First-principles data

CuAgZnSiTe4 [C2] by r²SCAN (remark: doubtful: it includes the strain energy of another functional's geometry) => excess enthalpy over a mechanical mixture of I-42m Cu2ZnSiTe4 and I-42m Ag2ZnSiTe4 4.061 meV/atom